DFT results

When the reaction Rh(hfac)(CO)2* → Rh(CO)2* + hfac* on Rh(111) precovered with 4.5 C2H5 per nm² (1.57 nm² cell, hfac: hexafluoroacetylacetonate) is calculated with RPBE//rev-vdW-DF2, the energy of the transition state relative to the gas-phase reactant is 4.03 eV and the energy of the transition state less that on the clean surface, both relative to the gas is 3.55 eV.
When CH3OH(ads) → CH3O(ads) + H(ads) on Mo(321) at a CO precoverage of 9.0 nm⁻² (periodic surface cell of 1.11 square nanometres) is calculated with r2SCAN+rVV10//rev-vdW-DF2 (remark: the same calculation in rev-vdW-DF2 missed its lab check on clean surfaces' barriers; the layer has a lower arrangement that the search missed; the layer rearranges into a higher form than its reference, and a lower one may exist; the search may have missed a lower arrangement of the layer; any barrier to entering the layer is left out), the energy of the transition state relative to the gas-phase reactant is -0.38 eV.
We ran optB88-vdW//rev-vdW-DF2 on the reaction N2H4* → 2 NH2* on Ru(0001) precovered with 5.9 CH3 per nm² (1.02 nm² cell) (remark: the same calculation in rev-vdW-DF2 missed its lab check on clean surfaces' barriers; any barrier to entering the layer is left out) and found that its energy of the transition state relative to the gas-phase reactant is -1.11 eV.
We ran r2SCAN+rVV10//rev-vdW-DF2 on the reaction Ni(Me-amd)2* → Ni(CH3NC(CH3)NCH2)(Me-amd)* + H* on Ni/Si-terminated NiSi(111) precovered with 2.6 N(CH3)2 per nm² (1.54 nm² cell, Me-amd: N,N'-dimethylacetamidinate) (remark: the same calculation in rev-vdW-DF2 missed its lab check on clean surfaces' barriers; the surface itself rearranges; the layer rearranges into a higher form than its reference, and a lower one may exist; only an estimate, as no saddle converged) and found that its energy of the transition state relative to the gas-phase reactant is -2.11 eV and its energy of the transition state less that on the clean surface, both relative to the gas is 1.74 eV.
When the decomposition of SiH2I2* to SiH2I* + I* over silicon-terminated tetragonal MoSi2(112) with preadsorbed molybdenum (19.4 atoms/nm²) (periodic surface cell of 1.24 square nanometres) is calculated with optB88-vdW//rev-vdW-DF2 (remark: the same calculation in rev-vdW-DF2 missed its lab check on clean surfaces' barriers; the path may rise further; only an estimate, as no saddle converged; a reactant or product has no intact minimum; further bonds break past the saddle), the energy of the transition state relative to the gas-phase reactant is -1.57 eV.
We ran RPBE//rev-vdW-DF2 on the surface reaction SiHF3_ads → SiHF2_ads + F_ads on single-crystal Ir(100) (remark: the path may rise further; it probably has a faster way to split; only an estimate, as no saddle converged; a reactant or product has no intact minimum; further bonds break past the saddle) and found that its energy of the transition state relative to the gas-phase reactant is 0.74 eV.